The (100) surface of FeHgO (C2/m) (4.3 Å film) was studied in MGGAC, where its largest on-site spin moment equals 3.486 μ_B.

Rb$_2$NiBi$_2$ (Cmcm, No. 63) was studied in DFT-HSE06, where its largest on-site spin moment equals 0.047 μ_B.

molybdenum tribromide (Pmmn, No. 59) was studied in r2SCAN+rVV10, where its largest on-site spin moment equals 2.043 μ_B.

A (001)-oriented surface of tetragonal cerium niobate (t$_{film}$ = 5.6 Å) was studied in DFT-HSE06, where its largest on-site spin moment equals 0.972 μ_B.

Within DFT (LDA), Cr$_4$Cu$_2$CN (Pmm2, No. 25) is found to have a largest on-site spin moment of 0.000 μ_B.

A (010)-oriented surface of Mg$_5$VO$_6$ (C2/m, No. 12) (t$_{film}$ = 4.5 Å) was studied in DFT-HSE06, where its largest on-site spin moment equals 1.820 μ_B.

Within r2SCAN+rVV10, a sheet of NiBi2F8 (C2/m) (2 layers) (remark: not the ground state) is found to have a largest on-site spin moment of 1.756 μ_B.

CsVMo2O8 (P-3) was studied in DFT-r2SCAN, where its largest on-site spin moment equals 1.490 μ_B.

Within DFT-PBEsol, SrCuNiF$_6$ (C2, No. 5) is found to have a largest on-site spin moment of 1.719 μ_B.

A (010)-oriented surface of copper pyrovanadate (Fdd2, No. 43) (t$_{film}$ = 5.1 Å) was studied in DFT-r2SCAN (remark: not the ground state), where its largest on-site spin moment equals 0.624 μ_B.

Within r2SCAN+rVV10, As substituting for Sn in Sn2TiO4 (P42/mbc) (1 in 8) (remark: doubtful) is found to have a largest on-site spin moment of 0.277 μ_B.

Within r2SCAN+rVV10, a (010)-oriented surface of ferrous pyrophosphate (C2/m, No. 12) (t$_{film}$ = 4.0 Å) is found to have a largest on-site spin moment of 3.455 μ_B.

Within DFT-r2SCAN, K$_2$NiO$_2$ (I4/mmm, No. 139) is found to have a largest on-site spin moment of 1.326 μ_B.

Germanium at the phosphorus position in BaFe$_2$P$_2$O$_8$ (R-3, No. 148) (site fraction 1/8) was studied in DFT-r2SCAN (remark: doubtful: the run may have ended in a false, metastable or unconverged electronic or spin state), where its largest on-site spin moment equals 3.639 μ_B.

Within HISS, a (110) thin film of Mg$_2$Sc$_2$MnS$_6$ (≈10-Å-thick layer with the outermost S substituted by Se, indices in the ordered crystal's lattice basis) is found to have a largest on-site spin moment of 4.496 μ_B.

The (10-10) surface of Ag2V3S6Se (P-62m) (9.4 Å film) was studied in DFT-r2SCAN (remark: doubtful), where its largest on-site spin moment equals 1.406 μ_B.

A (100)-oriented surface of InMnF$_3$ (Ama2, No. 40) (t$_{film}$ = 4.1 Å) was studied in DFT-HSE06 (remark: not the ground state), where its largest on-site spin moment equals 4.258 μ_B.

Within TPSS, MoGe$_{11}$N$_{16}$ (P2/m, No. 10) (remark: doubtful: the moment doesn't fit the electron count, so bands are partly filled on this k-mesh) is found to have a largest on-site spin moment of 0.724 μ_B.

Within PBEsol+U, Gd$_2$GeO$_5$ (P2$_1$/c, No. 14) is found to have a largest on-site spin moment of 6.850 μ_B.

An ultrathin sheet of WV$_3$Se$_8$ (Cm, No. 8) (1L) was studied in HSE06+D3(BJ), where its largest on-site spin moment equals 1.431 μ_B.

A (100)-oriented surface of Rb$_2$NaMnF$_6$ (I4/mmm, No. 139) (t$_{film}$ = 5.9 Å) was studied in DFT-PBEsol, where its largest on-site spin moment equals 3.274 μ_B.

Within DFT-PBEsol, MgCrP$_2$O$_7$ (C2, No. 5) is found to have a largest on-site spin moment of 3.294 μ_B.

Within OFR2, a (0001) film of Co2Se3 (about 10 Å thick, with Fe for the outermost Co) (remark: doubtful: a label or description may not fit the structure that was computed) is found to have a largest on-site spin moment of 1.237 μ_B.

Chromium at the vanadium position in B2 VRu (Pm-3m, No. 221) (site fraction 1/16) was studied in r2SCAN+rVV10, where its largest on-site spin moment equals 3.111 μ_B.

A (001)-oriented surface of Hf$_2$CrN$_3$ (I4/mmm, No. 139) (t$_{film}$ = 6.6 Å) was studied in HSEsol, where its largest on-site spin moment equals 3.057 μ_B.

CsMnInCl6 (P312) was studied in vdW-DF2, where its largest on-site spin moment equals 4.424 μ_B.

Within DFT-HSE06, MnPdTe (R3m) is found to have a largest on-site spin moment of 4.524 μ_B.

Within PBEsol+SOC, PdNiF$_6$ (R-3, No. 148) is found to have a largest on-site spin moment of 1.561 μ_B and a maximum on-site orbital magnetic moment (absolute value) of 0.122 μ_B.

A neutral phosphorus-site vacancy (site 2 of 2) in KNaMg$_2$P$_2$ (P4mm, No. 99) (24 atoms/cell) was studied in DFT-r2SCAN, where its largest on-site spin moment equals 0.142 μ_B.

Within DFT-PBEsol, Li$_{35}$CoO$_{36}$ (R-3m, No. 166) is found to have a largest on-site spin moment of 1.713 μ_B.

Within HSEsol, a (110) film of Cs2TlMnCl6 (about 8 Å thick (on the ordered crystal's own axes), with Br for the outermost Cl) is found to have a largest on-site spin moment of 4.076 μ_B.

Within rVV10, germanium at the oxygen position in AgNCO (P2$_1$/m, No. 11) (site fraction 1/8) (remark: doubtful: the result may have an error that comes from the set-up or the analysis) is found to have a largest on-site spin moment of 0.200 μ_B.